According to r²SCAN, AgAl3 (R-3m) has a plasma energy of 9.18 eV, a vF,rms of 12.7 ×10⁵ m/s, a product of resistivity and mean free path of 7.84 ×10⁻¹⁶ Ω m², a lowest Drude plasma frequency of 9.00 eV, a maximum plasma energy ħω_p of 9.54 eV and a ρ × λ (best axis) of 7.42 ×10⁻¹⁶ Ω m². According to r2SCAN+rVV10, Ba3PBr2 (Fddd) has a plasma energy of 2.85 eV, a vF,rms of 5.59 ×10⁵ m/s, a product of resistivity and mean free path of 35.2 ×10⁻¹⁶ Ω m², a lowest Drude plasma frequency of 2.74 eV, a maximum plasma energy ħω_p of 2.92 eV and a ρ × λ (best axis) of 33.2 ×10⁻¹⁶ Ω m². According to r²SCAN, Ti3Ga2N (P4132) has a plasma energy of 2.33 eV, a vF,rms of 2.05 ×10⁵ m/s and a product of resistivity and mean free path of 21.6 ×10⁻¹⁶ Ω m². At the r²SCAN level, V17Mn3Si12 (Amm2) shows a plasma energy of 1.84 eV, a vF,rms of 1.74 ×10⁵ m/s, a product of resistivity and mean free path of 28.3 ×10⁻¹⁶ Ω m², a lowest Drude plasma frequency of 1.69 eV, a maximum plasma energy ħω_p of 2.05 eV and a ρ × λ (best axis) of 24.4 ×10⁻¹⁶ Ω m². According to r2SCAN+rVV10, BiSn5Se6 (C2/m) has a plasma energy of 3.43 eV, a vF,rms of 6.91 ×10⁵ m/s, a product of resistivity and mean free path of 30.8 ×10⁻¹⁶ Ω m², a lowest Drude plasma frequency of 2.63 eV, a maximum plasma energy ħω_p of 4.43 eV and a ρ × λ (best axis) of 19.5 ×10⁻¹⁶ Ω m². At the r²SCAN level, Ag4SF2 (P2/m) shows a plasma energy of 2.18 eV, a vF,rms of 3.99 ×10⁵ m/s, a product of resistivity and mean free path of 46.2 ×10⁻¹⁶ Ω m², a lowest Drude plasma frequency of 0.60 eV, a maximum plasma energy ħω_p of 2.71 eV and a ρ × λ (best axis) of 27.5 ×10⁻¹⁶ Ω m². At the r²SCAN level, MgZr2As2 (P4/mbm) shows a plasma energy of 1.28 eV, a vF,rms of 2.32 ×10⁵ m/s and a product of resistivity and mean free path of 80.6 ×10⁻¹⁶ Ω m². According to r2SCAN+rVV10, NiBi3 (Im-3) has a plasma energy of 3.80 eV, a vF,rms of 5.21 ×10⁵ m/s and a product of resistivity and mean free path of 19.3 ×10⁻¹⁶ Ω m².